Relaxed structures from a DFT study of CoCp2 adsorbed on Co/Si-terminated CoSi(100) precovered with 2.6 N(CH3)2 per nm²

They can include metastable forms and reference structures, such as a clean host or a free molecule. Learned potentials proposed many of the starting structures, and made any amorphous part.

A slab (C18Co65H34N4Si64), relaxed in rev-vdW-DF2 with the first 64 atoms held:
185
Lattice="12.4992 0 0 0 12.4992 0 0 0 27.5" pbc="T T F"
Co 0 2.219 6
Co 6.25 2.219 6
Co 3.125 5.344 6
Co 9.374 5.344 6
Co 0 8.469 6
Co 6.25 8.469 6
Co 3.125 11.594 6
Co 9.374 11.594 6
Si 0.983 0 6.055
Si 7.232 0 6.055
Si 4.107 3.125 6.055
Si 10.357 3.125 6.055
Si 0.983 6.25 6.055
Si 7.232 6.25 6.055
Si 4.107 9.374 6.055
Si 10.357 9.374 6.055
Si 4.687 0.58 6.874
Si 10.937 0.58 6.874
Co 2.468 1.562 6.929
Co 8.718 1.562 6.929
Si 1.562 3.704 6.874
Si 7.812 3.704 6.874
Co 5.593 4.687 6.929
Co 11.842 4.687 6.929
Si 4.687 6.829 6.874
Si 10.937 6.829 6.874
Co 2.468 7.812 6.929
Co 8.718 7.812 6.929
Si 1.562 9.954 6.874
Si 7.812 9.954 6.874
Co 5.593 10.937 6.929
Co 11.842 10.937 6.929
Co 4.687 2.468 8.21
Co 10.937 2.468 8.21
Co 1.562 5.593 8.21
Co 7.812 5.593 8.21
Co 4.687 8.718 8.21
Co 10.937 8.718 8.21
Co 1.562 11.842 8.21
Co 7.812 11.842 8.21
Si 0.58 1.562 8.264
Si 6.829 1.562 8.264
Si 3.704 4.687 8.264
Si 9.954 4.687 8.264
Si 0.58 7.812 8.264
Si 6.829 7.812 8.264
Si 3.704 10.937 8.264
Si 9.954 10.937 8.264
Co 5.344 0 9.138
Co 11.594 0 9.138
Si 3.125 0.983 9.084
Si 9.374 0.983 9.084
Co 2.219 3.125 9.138
Co 8.469 3.125 9.138
Si 0 4.107 9.084
Si 6.25 4.107 9.084
Co 5.344 6.25 9.138
Co 11.594 6.25 9.138
Si 3.125 7.232 9.084
Si 9.374 7.232 9.084
Co 2.219 9.374 9.138
Co 8.469 9.374 9.138
Si 0 10.357 9.084
Si 6.25 10.357 9.084
Co 0.01 2.218 10.418
Co 6.262 2.208 10.422
Co 3.14 5.346 10.423
Co 9.391 5.345 10.425
Co 0.019 8.471 10.414
Co 6.264 8.473 10.428
Co 3.127 11.596 10.427
Co 9.385 11.588 10.412
Si 0.972 0.004 10.488
Si 4.11 3.117 10.486
Si 10.351 3.113 10.484
Si 0.992 6.249 10.475
Si 7.243 6.244 10.49
Si 4.117 9.385 10.485
Si 10.36 9.361 10.493
Si 7.23 12.489 10.504
Si 10.934 0.549 11.328
Si 4.692 0.567 11.314
Co 8.719 1.53 11.316
Co 2.455 1.564 11.33
Si 1.565 3.691 11.316
Si 7.82 3.69 11.302
Co 5.614 4.66 11.296
Co 11.848 4.658 11.287
Si 4.689 6.83 11.3
Si 10.954 6.812 11.295
Co 2.495 7.806 11.319
Si 1.554 9.93 11.333
Si 7.835 9.943 11.315
Co 11.842 10.91 11.316
Co 8.761 7.779 11.351
Co 5.616 10.922 11.369
Co 4.717 2.478 12.602
Co 10.966 2.469 12.581
Co 1.601 5.603 12.582
Co 7.866 5.611 12.611
Co 11.004 8.718 12.619
Co 4.727 8.768 12.616
Co 1.544 11.833 12.595
Co 7.865 11.864 12.628
Si 6.826 7.81 12.719
Si 3.664 10.911 12.739
Si 3.725 4.678 12.779
Si 0.622 7.782 12.757
Si 9.961 10.888 12.777
Si 0.595 1.514 12.877
Si 6.827 1.525 12.856
Si 9.99 4.667 12.887
Co 8.451 3.068 13.411
Si 0.057 4.072 13.424
Si 6.335 4.066 13.449
Co 5.331 6.199 13.4
Co 11.616 6.194 13.398
Si 3.159 0.919 13.456
Co 2.208 3.066 13.549
Si 3.229 7.192 13.498
Co 2.216 9.27 13.529
Co 8.442 9.306 13.48
Co 11.586 12.388 13.487
Co 5.24 12.469 13.524
Si 9.453 0.947 13.581
Si 9.502 7.141 13.566
Si 0.038 10.285 13.613
Si 6.381 10.303 13.59
H 3.132 3.285 14.953
N 10.456 0.436 15.104
N 8.795 7.944 15.087
N 1.02 9.722 15.139
N 5.715 11.172 15.092
H 6.922 6.939 15.187
H 11.29 2.376 15.309
H 3.941 10.037 15.306
H 0.203 7.771 15.382
H 9.487 11.083 15.415
H 1.778 11.677 15.439
H 7.496 12.264 15.382
H 10.613 8.921 15.496
C 2.155 3.367 15.58
H 2.035 5.606 15.781
C 11.011 1.518 15.933
C 7.696 7.35 15.856
C 4.691 10.549 15.927
C 9.798 8.433 16.041
C 0.669 8.57 15.981
C 1.408 10.828 16.03
C 6.692 11.819 15.977
C 10.03 11.848 15.987
H 5.572 2.837 16.182
C 1.885 4.632 16.243
H 11.908 1.155 16.462
H 2.179 1.31 16.501
H 5.153 5.481 16.487
H 8.067 6.524 16.494
H 7.234 8.121 16.5
H 1.584 8.167 16.451
H 4.197 11.322 16.541
H 10.91 11.376 16.458
H 6.193 0.119 16.554
C 1.957 2.37 16.617
H 10.211 7.595 16.639
H 5.147 9.798 16.605
H 0.537 11.159 16.628
H 10.265 1.849 16.682
H 9.335 9.158 16.732
H 2.19 10.492 16.728
H 7.123 11.087 16.69
H 12.468 8.871 16.783
H 9.374 12.232 16.791
C 5.213 3.326 17.088
C 4.991 4.722 17.253
Co 3.217 3.711 17.495
C 1.306 4.389 17.524
C 1.352 2.978 17.762
H 0.925 5.144 18.208
C 4.785 2.676 18.294
H 4.787 1.602 18.47
C 4.467 4.941 18.576
H 1.008 2.464 18.657
H 4.185 5.905 18.993
C 4.362 3.679 19.227
H 3.98 3.501 20.229

A slab (C18Co65H34N4Si64, net moment 0.5 μB), relaxed in rev-vdW-DF2 with the first 64 atoms held:
185
Lattice="12.4992 0 0 0 12.4992 0 0 0 27.5" pbc="T T F"
Co 0 2.219 6
Co 6.25 2.219 6
Co 3.125 5.344 6
Co 9.374 5.344 6
Co 0 8.469 6
Co 6.25 8.469 6
Co 3.125 11.594 6
Co 9.374 11.594 6
Si 0.983 0 6.055
Si 7.232 0 6.055
Si 4.107 3.125 6.055
Si 10.357 3.125 6.055
Si 0.983 6.25 6.055
Si 7.232 6.25 6.055
Si 4.107 9.374 6.055
Si 10.357 9.374 6.055
Si 4.687 0.58 6.874
Si 10.937 0.58 6.874
Co 2.468 1.562 6.929
Co 8.718 1.562 6.929
Si 1.562 3.704 6.874
Si 7.812 3.704 6.874
Co 5.593 4.687 6.929
Co 11.842 4.687 6.929
Si 4.687 6.829 6.874
Si 10.937 6.829 6.874
Co 2.468 7.812 6.929
Co 8.718 7.812 6.929
Si 1.562 9.954 6.874
Si 7.812 9.954 6.874
Co 5.593 10.937 6.929
Co 11.842 10.937 6.929
Co 4.687 2.468 8.21
Co 10.937 2.468 8.21
Co 1.562 5.593 8.21
Co 7.812 5.593 8.21
Co 4.687 8.718 8.21
Co 10.937 8.718 8.21
Co 1.562 11.842 8.21
Co 7.812 11.842 8.21
Si 0.58 1.562 8.264
Si 6.829 1.562 8.264
Si 3.704 4.687 8.264
Si 9.954 4.687 8.264
Si 0.58 7.812 8.264
Si 6.829 7.812 8.264
Si 3.704 10.937 8.264
Si 9.954 10.937 8.264
Co 5.344 0 9.138
Co 11.594 0 9.138
Si 3.125 0.983 9.084
Si 9.374 0.983 9.084
Co 2.219 3.125 9.138
Co 8.469 3.125 9.138
Si 0 4.107 9.084
Si 6.25 4.107 9.084
Co 5.344 6.25 9.138
Co 11.594 6.25 9.138
Si 3.125 7.232 9.084
Si 9.374 7.232 9.084
Co 2.219 9.374 9.138
Co 8.469 9.374 9.138
Si 0 10.357 9.084
Si 6.25 10.357 9.084
Co 0.018 2.218 10.419
Co 6.26 2.211 10.419
Co 3.137 5.342 10.428
Co 9.396 5.344 10.423
Co 0.005 8.469 10.425
Co 6.265 8.472 10.415
Co 3.139 11.602 10.418
Co 9.386 11.587 10.429
Si 4.106 3.128 10.484
Si 10.354 3.111 10.486
Si 0.99 6.246 10.486
Si 7.243 6.246 10.476
Si 4.101 9.376 10.487
Si 10.357 9.368 10.501
Si 0.978 12.494 10.495
Si 7.243 12.492 10.491
Si 4.695 0.562 11.29
Si 10.954 0.557 11.303
Co 2.46 1.563 11.342
Si 1.58 3.694 11.327
Si 7.824 3.687 11.318
Co 5.613 4.657 11.296
Co 11.855 4.655 11.289
Si 4.693 6.808 11.286
Si 10.944 6.819 11.293
Co 2.489 7.775 11.348
Co 8.74 7.792 11.348
Si 1.578 9.927 11.316
Si 7.824 9.944 11.339
Co 5.611 10.906 11.313
Co 8.737 1.545 11.353
Co 11.861 10.9 11.354
Co 4.723 2.486 12.589
Co 10.964 2.471 12.594
Co 1.607 5.604 12.605
Co 7.85 5.604 12.575
Co 4.712 8.72 12.579
Co 10.957 8.731 12.63
Co 1.593 11.831 12.588
Co 7.851 11.888 12.622
Si 6.827 1.558 12.745
Si 0.568 7.804 12.746
Si 6.825 7.822 12.717
Si 0.591 1.527 12.836
Si 9.959 4.653 12.839
Si 3.716 10.893 12.85
Si 9.939 10.899 12.767
Si 3.737 4.662 12.852
Si 3.235 0.902 13.426
Si 0.044 4.067 13.408
Co 5.355 6.209 13.38
Co 11.594 6.185 13.383
Co 5.331 12.446 13.399
Co 11.584 12.454 13.446
Co 8.393 3.098 13.536
Si 6.317 4.096 13.481
Si 9.463 7.109 13.535
Co 2.182 9.312 13.478
Co 8.419 9.311 13.546
Si 6.334 10.329 13.49
Si 9.493 0.911 13.588
Co 2.222 3.044 13.595
Si 3.249 7.153 13.581
Si 0.085 10.295 13.619
N 8.867 1.795 15.105
N 8.805 7.791 15.116
N 2.619 8.048 15.101
N 12.021 11.289 15.116
H 6.805 7.044 15.153
H 6.995 0.813 15.319
H 0.744 7.07 15.31
H 10.767 2.686 15.394
H 4.533 8.908 15.397
H 10.043 10.577 15.414
H 1.512 11.962 15.352
H 1.838 4.786 15.51
C 2.462 3.903 15.603
H 10.782 8.361 15.614
C 1.972 2.536 15.742
H 0.925 2.244 15.764
C 7.647 7.247 15.836
C 7.785 1.262 15.94
C 1.515 7.556 15.931
C 9.886 2.397 15.983
C 3.66 8.597 15.985
C 10.874 11.016 15.984
C 0.619 11.776 15.964
C 9.875 7.992 16.108
C 3.795 3.942 16.182
H 4.437 4.821 16.203
H 7.908 6.294 16.337
C 3.018 1.786 16.424
H 10.523 11.961 16.436
H 0.316 0.214 16.466
H 7.349 2.08 16.54
H 9.473 3.299 16.469
H 1.047 8.398 16.473
H 3.266 9.476 16.526
H 8.169 0.483 16.627
C 4.162 2.625 16.58
H 10.113 7.03 16.606
H 7.313 7.975 16.596
H 2.971 0.729 16.678
H 1.884 6.824 16.676
H 3.979 7.838 16.729
H 0.866 11.03 16.747
H 10.193 1.683 16.774
H 11.159 10.331 16.803
H 9.549 8.709 16.878
H 5.13 2.317 16.966
Co 2.612 3.295 17.697
H 0.413 4.998 18.231
C 1.166 4.377 18.712
H 0.179 2.359 18.787
C 1.044 2.982 18.997
H 2.882 5.799 19.003
C 2.474 4.797 19.112
C 2.277 2.544 19.584
C 3.154 3.669 19.669
H 2.508 1.529 19.898
H 4.172 3.66 20.049

A slab (C18Co65H34N4Si64, net moment 0.5 μB), relaxed in rev-vdW-DF2 with the first 64 atoms held:
185
Lattice="12.4992 0 0 0 12.4992 0 0 0 27.5" pbc="T T F"
Co 0 2.219 6
Co 6.25 2.219 6
Co 3.125 5.344 6
Co 9.374 5.344 6
Co 0 8.469 6
Co 6.25 8.469 6
Co 3.125 11.594 6
Co 9.374 11.594 6
Si 0.983 0 6.055
Si 7.232 0 6.055
Si 4.107 3.125 6.055
Si 10.357 3.125 6.055
Si 0.983 6.25 6.055
Si 7.232 6.25 6.055
Si 4.107 9.374 6.055
Si 10.357 9.374 6.055
Si 4.687 0.58 6.874
Si 10.937 0.58 6.874
Co 2.468 1.562 6.929
Co 8.718 1.562 6.929
Si 1.562 3.704 6.874
Si 7.812 3.704 6.874
Co 5.593 4.687 6.929
Co 11.842 4.687 6.929
Si 4.687 6.829 6.874
Si 10.937 6.829 6.874
Co 2.468 7.812 6.929
Co 8.718 7.812 6.929
Si 1.562 9.954 6.874
Si 7.812 9.954 6.874
Co 5.593 10.937 6.929
Co 11.842 10.937 6.929
Co 4.687 2.468 8.21
Co 10.937 2.468 8.21
Co 1.562 5.593 8.21
Co 7.812 5.593 8.21
Co 4.687 8.718 8.21
Co 10.937 8.718 8.21
Co 1.562 11.842 8.21
Co 7.812 11.842 8.21
Si 0.58 1.562 8.264
Si 6.829 1.562 8.264
Si 3.704 4.687 8.264
Si 9.954 4.687 8.264
Si 0.58 7.812 8.264
Si 6.829 7.812 8.264
Si 3.704 10.937 8.264
Si 9.954 10.937 8.264
Co 5.344 0 9.138
Co 11.594 0 9.138
Si 3.125 0.983 9.084
Si 9.374 0.983 9.084
Co 2.219 3.125 9.138
Co 8.469 3.125 9.138
Si 0 4.107 9.084
Si 6.25 4.107 9.084
Co 5.344 6.25 9.138
Co 11.594 6.25 9.138
Si 3.125 7.232 9.084
Si 9.374 7.232 9.084
Co 2.219 9.374 9.138
Co 8.469 9.374 9.138
Si 0 10.357 9.084
Si 6.25 10.357 9.084
Co 0.017 2.214 10.414
Co 6.26 2.216 10.42
Co 9.391 5.346 10.409
Co 3.13 5.356 10.425
Co 0.014 8.467 10.431
Co 6.265 8.463 10.42
Co 3.139 11.594 10.426
Co 9.383 11.59 10.429
Si 4.112 3.129 10.479
Si 10.357 3.115 10.498
Si 7.234 6.239 10.479
Si 0.977 6.255 10.492
Si 4.116 9.376 10.499
Si 10.352 9.368 10.491
Si 0.988 12.495 10.479
Si 7.238 12.483 10.487
Si 4.684 0.571 11.301
Si 10.939 0.56 11.299
Co 8.754 1.525 11.337
Co 2.487 1.554 11.32
Si 1.555 3.681 11.329
Si 7.834 3.685 11.289
Co 11.843 4.649 11.308
Co 5.602 4.663 11.343
Si 4.705 6.825 11.316
Si 10.939 6.812 11.303
Co 2.475 7.824 11.343
Co 8.735 7.791 11.318
Si 1.58 9.944 11.327
Si 7.811 9.926 11.35
Co 5.606 10.912 11.31
Co 11.847 10.907 11.291
Co 4.723 2.509 12.605
Co 10.998 2.474 12.613
Co 1.569 5.593 12.589
Co 7.834 5.577 12.575
Co 10.972 8.735 12.618
Co 4.758 8.765 12.633
Co 1.598 11.846 12.593
Co 7.843 11.85 12.601
Si 6.83 1.551 12.724
Si 3.683 4.662 12.739
Si 0.611 1.525 12.763
Si 6.841 7.742 12.756
Si 9.96 4.663 12.858
Si 0.605 7.787 12.863
Si 3.726 10.922 12.857
Si 9.955 10.9 12.858
Co 8.447 3.064 13.435
Co 11.581 6.188 13.4
Si 3.222 7.163 13.436
Si 0.048 10.339 13.417
Co 11.582 12.447 13.4
Co 5.332 12.473 13.408
Si 3.221 0.942 13.495
Co 2.213 3.032 13.521
Co 5.29 6.196 13.505
Si 9.465 7.15 13.486
Co 8.449 9.221 13.523
Si 9.468 0.914 13.594
Si 6.365 4.021 13.554
Si 0.043 4.052 13.572
Co 2.211 9.287 13.601
Si 6.317 10.371 13.599
N 8.8 1.865 15.086
N 1.01 3.521 15.116
N 5.78 4.856 15.098
N 7.273 9.732 15.101
H 6.913 0.907 15.313
H 3.913 3.872 15.283
H 6.112 7.975 15.342
H 0.198 1.571 15.38
H 10.674 2.774 15.376
H 1.767 5.478 15.402
H 7.676 5.751 15.436
H 8.362 11.518 15.371
H 3.899 9.408 15.584
C 2.866 9.741 15.644
C 1.696 8.865 15.691
H 1.725 7.78 15.761
C 7.649 1.475 15.906
C 4.696 4.313 15.917
C 6.688 8.69 15.949
C 0.662 2.376 15.972
C 9.807 2.465 15.969
C 1.374 4.644 15.999
C 6.84 5.326 16.005
C 7.949 10.701 15.972
C 2.47 11.021 16.201
H 7.151 2.375 16.304
C 0.632 9.634 16.324
H 3.115 11.896 16.263
H 1.581 1.978 16.439
H 9.389 3.357 16.47
H 4.259 5.12 16.532
H 7.489 8.15 16.48
H 12.123 9.265 16.504
H 8.776 10.201 16.508
C 1.08 10.977 16.516
H 5.073 3.52 16.594
H 7.216 4.493 16.629
H 0.484 4.989 16.561
H 10.127 1.741 16.746
H 2.139 4.321 16.724
H 6.428 6.092 16.683
H 6.011 9.145 16.701
H 7.241 11.112 16.718
H 7.975 0.855 16.761
H 12.464 2.683 16.773
H 0.473 11.809 16.87
Co 2.122 9.698 17.691
H 4.094 7.758 18.335
C 3.38 8.448 18.78
H 1.503 7.22 18.909
H 4.571 10.346 18.965
C 2.011 8.168 19.072
C 3.629 9.82 19.102
C 1.417 9.365 19.595
C 2.42 10.381 19.625
H 0.38 9.481 19.899
H 2.281 11.409 19.949

A slab (C18Co65H34N4Si64, net moment 0.7 μB), relaxed in rev-vdW-DF2 with the first 64 atoms held:
185
Lattice="12.4992 0 0 0 12.4992 0 0 0 27.5" pbc="T T F"
Co 0 2.219 6
Co 6.25 2.219 6
Co 3.125 5.344 6
Co 9.374 5.344 6
Co 0 8.469 6
Co 6.25 8.469 6
Co 3.125 11.594 6
Co 9.374 11.594 6
Si 0.983 0 6.055
Si 7.232 0 6.055
Si 4.107 3.125 6.055
Si 10.357 3.125 6.055
Si 0.983 6.25 6.055
Si 7.232 6.25 6.055
Si 4.107 9.374 6.055
Si 10.357 9.374 6.055
Si 4.687 0.58 6.874
Si 10.937 0.58 6.874
Co 2.468 1.562 6.929
Co 8.718 1.562 6.929
Si 1.562 3.704 6.874
Si 7.812 3.704 6.874
Co 5.593 4.687 6.929
Co 11.842 4.687 6.929
Si 4.687 6.829 6.874
Si 10.937 6.829 6.874
Co 2.468 7.812 6.929
Co 8.718 7.812 6.929
Si 1.562 9.954 6.874
Si 7.812 9.954 6.874
Co 5.593 10.937 6.929
Co 11.842 10.937 6.929
Co 4.687 2.468 8.21
Co 10.937 2.468 8.21
Co 1.562 5.593 8.21
Co 7.812 5.593 8.21
Co 4.687 8.718 8.21
Co 10.937 8.718 8.21
Co 1.562 11.842 8.21
Co 7.812 11.842 8.21
Si 0.58 1.562 8.264
Si 6.829 1.562 8.264
Si 3.704 4.687 8.264
Si 9.954 4.687 8.264
Si 0.58 7.812 8.264
Si 6.829 7.812 8.264
Si 3.704 10.937 8.264
Si 9.954 10.937 8.264
Co 5.344 0 9.138
Co 11.594 0 9.138
Si 3.125 0.983 9.084
Si 9.374 0.983 9.084
Co 2.219 3.125 9.138
Co 8.469 3.125 9.138
Si 0 4.107 9.084
Si 6.25 4.107 9.084
Co 5.344 6.25 9.138
Co 11.594 6.25 9.138
Si 3.125 7.232 9.084
Si 9.374 7.232 9.084
Co 2.219 9.374 9.138
Co 8.469 9.374 9.138
Si 0 10.357 9.084
Si 6.25 10.357 9.084
Co 0.017 2.216 10.419
Co 6.254 2.217 10.426
Co 3.13 5.341 10.428
Co 9.39 5.341 10.416
Co 0.007 8.466 10.425
Co 6.264 8.464 10.419
Co 3.14 11.592 10.418
Co 9.38 11.591 10.425
Si 4.11 3.121 10.494
Si 10.356 3.116 10.488
Si 0.987 6.245 10.491
Si 7.231 6.242 10.488
Si 4.106 9.365 10.49
Si 10.36 9.37 10.489
Si 0.982 12.492 10.49
Si 7.234 12.494 10.489
Si 4.679 0.574 11.305
Si 10.961 0.555 11.308
Co 2.481 1.537 11.313
Co 8.743 1.527 11.343
Si 1.556 3.698 11.305
Si 7.837 3.682 11.305
Co 5.618 4.654 11.349
Co 11.853 4.662 11.304
Si 4.709 6.804 11.313
Si 10.93 6.822 11.303
Co 2.494 7.778 11.345
Co 8.731 7.785 11.309
Si 1.586 9.932 11.306
Si 7.804 9.945 11.303
Co 5.605 10.909 11.309
Co 11.868 10.903 11.344
Co 4.728 2.513 12.63
Co 10.968 2.46 12.589
Co 1.602 5.635 12.627
Co 7.849 5.59 12.585
Co 4.718 8.71 12.591
Co 10.979 8.759 12.621
Co 1.593 11.838 12.591
Co 7.851 11.883 12.62
Si 6.823 1.557 12.734
Si 3.697 4.68 12.748
Si 0.576 7.805 12.738
Si 9.947 10.93 12.733
Si 0.587 1.518 12.841
Si 9.967 4.647 12.84
Si 6.839 7.772 12.837
Si 3.715 10.899 12.836
Co 2.186 3.071 13.415
Si 0.074 4.066 13.445
Co 11.571 6.198 13.408
Co 8.444 9.322 13.404
Co 5.319 12.449 13.406
Si 3.213 0.942 13.464
Co 8.451 3.062 13.468
Co 5.319 6.19 13.482
Si 9.466 7.192 13.459
Co 2.197 9.318 13.47
Si 6.338 10.317 13.46
Co 11.564 12.437 13.477
Si 9.488 0.912 13.601
Si 6.388 4.045 13.595
Si 3.24 7.171 13.615
Si 0.119 10.289 13.6
N 8.839 1.798 15.103
N 5.777 4.932 15.109
N 2.597 8.086 15.114
N 11.963 11.164 15.104
H 6.957 0.826 15.287
H 3.966 3.867 15.3
H 0.716 7.121 15.311
H 10.091 10.174 15.286
H 10.756 2.643 15.42
H 7.676 5.825 15.401
H 4.517 8.929 15.418
H 1.368 12.037 15.424
C 7.731 1.29 15.919
C 4.697 4.395 15.931
H 1.897 4.636 15.878
C 1.475 7.622 15.934
C 10.857 10.65 15.918
C 9.863 2.362 15.994
C 6.8 5.522 15.988
C 3.623 8.665 15.997
C 0.474 11.754 15.996
H 0.998 8.479 16.444
H 0.059 0.158 16.475
H 7.273 2.119 16.488
H 9.467 3.263 16.497
H 4.187 5.212 16.471
H 6.388 6.413 16.495
H 3.231 9.577 16.482
H 10.387 11.478 16.479
H 8.094 0.526 16.634
C 1.371 3.996 16.58
H 11.224 9.895 16.64
H 5.093 3.674 16.676
H 1.823 6.906 16.703
H 10.155 1.624 16.768
H 2.752 2.241 16.813
H 7.118 4.791 16.758
H 3.911 7.942 16.787
H 0.765 11.033 16.788
H 12.021 5.192 17.023
C 1.822 2.738 17.082
C 0.115 4.297 17.198
C 0.847 2.262 18.014
C 12.287 3.222 18.08
H 3.463 6.18 18.428
H 0.908 1.337 18.584
H 11.401 3.156 18.707
Co 1.569 4.071 18.664
C 2.945 5.549 19.144
H 4.31 3.776 19.333
C 3.394 4.283 19.627
H 1.068 6.711 19.566
C 1.68 5.831 19.751
C 2.406 3.782 20.534
C 1.352 4.745 20.619
H 2.442 2.828 21.053
H 0.444 4.648 21.208
